Simulation summary

With r2SCAN on HSE06 geometries, we obtain for Hf on Zr's site next to Si on Zr's site in monoclinic ZrO2 (P21/c) (charge -1, spin 1/2, about C1 symmetry, nucleus: O with 1 Si at 1.67 Å and 2 Zr at 2.12 to 2.20 Å, 1.67 Å from the atom with the most spin) (remark: in a test radical the isotropic part was over 25% off the all-electron value) an isotropic ¹⁷O HFCC of -52.1 MHz and a ¹⁷O anisotropic hfi parameter (A∥ − a)/2 of -9.36 MHz. With DD-PBE0 on HSE06 geometries, we obtain for S substituting for O adjacent to W substituting for Hf (S_O–W_Hf) in baddeleyite-type HfO2 (charge +1, spin 1/2, on the O site with 4 Hf at a mean 2.20 Å, about C1 symmetry, nucleus: Hf with 7 O at 2.03 to 2.24 Å, 3.23 Å from the atom with the most spin) (remark: hardly checked against measurements for such a metal; the isotropic part lacks core polarization) an isotropic hyperfine coupling constant of ¹⁷⁷Hf of 10.0 MHz and an axial part (A∥ − A_iso)/2 of the ¹⁷⁷Hf hyperfine tensor of 0.51 MHz. With PBEsol, we obtain for the band of the Ru-C stretch of CH bonded to two C and Ru (one mode per cell) at the reacting site before the step O-Ru(C5H5)* + H2O → O-Ru(OH)* + CpH (earlier: RuCp2 binds at O-H and loses Cp as CpH) on OH-terminated α-cristobalite SiO2(101) with 4.9 single Si-OH groups per nm² (lateral cell size 1.6 nm²) a mean bond length ⟨r⟩ of the stretching bonds of 2.075 angstrom. With ωB97M-V//ωB97X-D3(BJ), we obtain for the product complex of the gas-phase ligand exchange Ta((CH3)3CN)(N(CH3)2)3 + SiH(CH3)3 → TaH((CH3)3CN)(N(CH3)2)2 + Si(CH3)3(N(CH3)2) (calculated as a singlet) (remark: not checked against measurements) a ΔH(298 K) relative to separated reactants of -12.2 kJ mol⁻¹. With r2SCAN, we obtain for an In atom (bonded to 6 O; to 7 O without the defect; 3.73 Å from the defect) at an O vacancy holding one H (charge -1; as H on metal; the missing O was bonded to 1 In, 2 Ga and 1 Zn; nearest metals Ga at 1.8 Å, Ga at 2.2 Å, In at 2.5 Å, Ga at 3.0 Å and Zn at 3.2 Å) in amorphous indium gallium zinc oxide with an atomic ratio of In:Ga:Zn = 3:2:1 (remark: not checked against measurements; a learned potential made the glass; it may ionize in a larger cell; metals trap two of the electrons, and in HSE06 such forms are almost never as stable as charge +1; includes a lasting rearrangement of the glass; without the cell's charged background, about 0.2 eV higher per unit of positive charge; with the core hole its sign may differ) an initial-state ΔBE(In 1s) vs. the In mean in the defect-free film of 0.01 eV and an initial-state In 1s core-level shift (CLS) from the same atom's binding energy in the pristine structure of -0.25 eV. With HSE06 on r2SCAN+rVV10 geometries, we obtain for wurtzite ZnO doped with 4.17% Mn on the cation sites (zero external stress, single Zn46Mn2O48 SQS cell, lowest-lying free (unconstrained) switching path found, 48-f.u. cell) (remark: not checked against measurements) a ferroelectric switching barrier of 53.0 meV per formula unit. With r2SCAN+rVV10//rev-vdW-DF2, we obtain for atomic Cl adsorbed on Co/Si-terminated CoSi(100) precovered with 2.6 acac per nm² (1.56 nm² cell, acac: acetylacetonate) (remark: the same calculation in rev-vdW-DF2 missed its lab check on clean surfaces; the slab's lower magnetic state isn't used) a surface binding energy of the adsorbate, Eb (negative if bound) of -3.39 eV. Calculations on one impact of a neutral 5 eV H atom on structurally rearranged amorphous Si3N4 surface bearing NH2 and NH groups (incident along the normal, aimed at a point 0.1 Å from the highest Si atom, on a line that passes 0.60 Å from H 0.7 Å above the top and 0.66 Å from N at the top, slab at 0 K) with r2SCAN molecular dynamics (remark: one trajectory, not a mean; a learned potential made the glass) yield a final kinetic energy of the remaining atoms after 234 fs of 1.55 eV, a change in potential energy ΔU at the end of the trajectory, t = 234 fs of 1.87 eV and a time-integrated power lost through damping to the surrounding solid at the end of the 234 fs trajectory of 0.24 eV. Calculations on diffusion of subsurface H toward the stepped Mo(321) surface (weakest-bound of 6 H adatoms per supercell (10.8 atoms/nm²), from its preferred site 2.15 to 4.3 Å below the surface to its preferred subsurface site in the top 2.15 Å, others still adsorbed) with rev-vdW-DF2 (remark: not checked against measurements; not the effective barrier, as the route passes a lower minimum that would trap the atom) yield a transition-state energy relative to the initial state, excluding zero-point energy of 0.30 eV. Calculations on vacancy-assisted Rh migration in orthorhombic TiSi (Pnma, #62) (Ti-site substitution plus Ti vacancy, b < c < a cell convention) with RPBE on r2SCAN geometries (remark: the same calculation in r2SCAN missed its lab check) yield an activation energy of diffusion at a fixed vacancy concentration of 2.62 eV. With r2SCAN, we obtain for Ca substituting for Ga adjacent to a Ga vacancy defect (Ca_Ga–Vac_Ga) in β-Ga2O3 (on two Ga sites with 4 and 6 O neighbours (mean bond lengths 1.84 and 2.00 Å, respectively), total moment 2 μB at q = +2 and 1 μB at q = +1, metastable geometry at q = +2 and +1) (remark: one charge is never the lowest (negative U); the same atoms are lower as another defect; may be a broken-symmetry spin state; one charge would lose its carrier to a band; the host also self-traps holes; such barriers missed their lab check, and real ones can be far lower) a classical barrier to hole trapping by the defect in charge state +1, from configuration-coordinate curves of 0.35 eV. With HSE06 ΔSCF on r2SCAN geometries, we obtain for C on Al's site next to Ca on Al's site in alpha-Al2O3 (R-3c) (charge -2, atom: C with 2 O at 1.32 to 1.40 Å, 1 Al at 2.25 Å and 1 Ca at 2.79 Å, part of the defect) (remark: such values missed their lab check) a C 1s binding energy minus that of carbon substituting for aluminum in charge state +1 of -4.90 eV. With DD-PBE0 on HSE06 geometries, we obtain for Cu substituting for Zn adjacent to S substituting for O (Cu_Zn–S_O) in wurtzite ZnO (P63mc, #186) (charge +1, spin 1, about Cs symmetry, nucleus: Zn with 3 O at 1.94 to 1.95 Å and 1 S at 2.29 Å, 3.72 Å from the atom with the most spin, mean of 2 alike) (remark: the isotropic part lacks core polarization) a ⁶⁷Zn Fermi contact parameter a of -3.23 MHz and an axial component (A∥ − A_iso)/2 of the ⁶⁷Zn hyperfine tensor of -0.53 MHz. Calculations on a shorted capacitor of polar (Pca21) Hf0.5Zr0.5O2 (001) between Ti-ended TiN(111) electrodes (8 cation planes thick, ordered alloy, rock-salt TiN strained to fit the film, abrupt single-domain model, polarization counted from cubic fluorite, with Nb in place of the metal of the electrode's first plane at its top interface, polarized away from the top interface) with r2SCAN+rVV10 (remark: not checked against measurements; the film became distorted at an interface; the reference film became distorted at an interface) yield a ΔΦBn at the top interface vs. the unmodified interface of 0.08 eV. With r2SCAN, we obtain for a Zn atom (bonded to 4 O; 3.73 Å from the defect) at an O vacancy (charge +2; the missing O was bonded to 4 Zn; nearest metals Zn at 2.1 Å, Zn at 2.4 Å, Zn at 2.5 Å, Zn at 3.1 Å and Zn at 3.2 Å) in amorphous oxide of In and Zn in the atomic ratio 1:5 (remark: such values missed their lab check; a learned potential made the glass; includes a lasting rearrangement of the glass) a C_Q(⁶⁷Zn) of 18.0 MHz and an EFG asymmetry parameter η of 0.82. Calculations on atomic H adsorbed on Si-terminated CoSi2(111) precovered with 3.4 acac per nm² (1.49 nm² cell, acac: acetylacetonate) with optB88-vdW//rev-vdW-DF2 (remark: the same calculation in rev-vdW-DF2 missed its lab check on clean surfaces; the surface itself rearranges; the layer rearranges into a lower form than its reference; the clean surface's cell may differ in width) yield a weakening of adsorption relative to the clean surface (positive if weaker) of 0.11 eV. Calculations on interstitial-type O defect near the boundary of non-crystalline Al2O3 on non-crystalline In3GaZn2O8 (in a-Al2O3 1.5 Å from interface 2, bound to 2 O at charge +2, to 2 Al + 1 Ga at charge -2, Fermi energy at the a-In3GaZn2O8 valence-band edge, against the isolated O2 molecule) with HISS (remark: one site in one model; not converged with the cell's size; not checked against measurements) yield a formation energy, charge state +2 of -1.21 eV. Calculations on Al_Si near the interface of SiO2 with the polar (0001) and (000-1) faces of 4H-SiC (SiO2 on Si-face 4H-SiC(0001), interface 1, 3.2 Å deep in the 4H-SiC, site with 4 C neighbours) with HSE06 (remark: one site in one model; a charge may be bound only by the small cell; this method missed its lab check) yield an E(0/-1) − EV in terms of the 4H-SiC valence band edge of 0.17 eV, a thermodynamic charge-transition level ε(0/-1) below the conduction-band minimum of 4H-SiC of 2.96 eV, a defect level (0/-1) above EV of a-SiO2 of 2.31 eV and a depth of the (0/-1) defect level below the conduction band edge of amorphous SiO2 of 5.16 eV. With ωB97M-V/C-PCM//B3LYP-D4, we obtain for the aqueous cleavage of the Si-H bond of SiH2(OH)-H by F⁻ (3 further explicit waters, etchant at 1 mol/L, associative path) (remark: this method missed its lab check; no saddle was found, so a constrained structure stands in for it; in ωB97M-V/SMD it lies below a neighboring minimum, so is no barrier from that side) a ΔG of TS2 vs. separated reactants (Si–H cleavage, 25 °C) of 68.1 kJ mol⁻¹. With B3LYP-D4/C-PCM with no outer waters, we obtain for the aqueous [Pt(NH2OH)(OH)(H2O)2]⁺ ion (square planar, singlet, ligand bound by 1 amine N, protonated at O on N; ligand, in any protonation state: hydroxylamine) a distance from the most positive H to its bonded O atom of 0.974 angstrom, a ZPE of 285.4 kJ mol⁻¹ and a coordination number of platinum of 4. With HSE06+D3(BJ)//r2SCAN+rVV10, we obtain for a single Ru adatom on Si(100)-(2×1), with one H on each dimer atom (including any reaction with the surface) (remark: the same calculation in r2SCAN+rVV10 missed its lab check; an atom lies within the surface; it reacts with the surface, and a lower structure may well be missing) an Eb = E_slab + E_atom − E_slab+atom of 4.68 eV. Calculations on an N atom (in NH; bonded to H, and to 3 Ir of the surface) of the adsorbed product of the step NH2* → NH* + H* (earlier: NH2 is adsorbed alone) on bare (111)-oriented iridium surface (at a coverage of 0.98/nm²) with PBEsol ΔSCF on r2SCAN+rVV10 geometries (remark: not checked against measurements; the product may have lower forms) yield a work-function-corrected N 1s binding energy shift vs. N with 3 bonded H neighbours in NH3 vapour (Φ of the adsorbate-free surface added) of -1.47 eV. With r2SCAN ΔSCF, we obtain for As on Si's site next to C on Si's site in 4H-SiC (P63mc) (4H polytype, charge +1, on the Si site with 4 C at 1.88 to 1.89 Å, atom: Si with 4 C at 1.86 to 1.95 Å, 3.1 Å from the defect) (remark: such values missed their lab check; the frozen core may make Si's shifts 10 to 20% too large) a Si 2p XPS chemical shift vs. the equivalent site in the defect-free crystal of 0.46 eV, a Si 2p binding energy minus its site-averaged value in the defect-free lattice of 0.44 eV, an initial-state term of ΔEB(Si 2p) (defective minus perfect crystal, same site) of 0.48 eV and a final-state contribution to the Si 2p core-level shift relative to the same site in the perfect crystal of -0.02 eV. Calculations on an N atom (bonded to C and W) of intact adsorbed W(NtBu)2(NMe2)2 on bare (001) surface of C54-TiSi2 (at a coverage of 0.64/nm²) with r2SCAN on r2SCAN+rVV10 geometries (remark: the thin slab distorts; the surface is metastable, as it has a lower form; partly dissociated, with a bond stretched by over 18%; a bond of the surface opens) yield a net Bader charge of the nitrogen atom in the ground state of -1.17 e, a N Bader charge (core-hole state, incl. hole charge) of -1.14 e and an adsorbate Bader electron gain in the core-hole state (overstates charge transfer) of 0.85.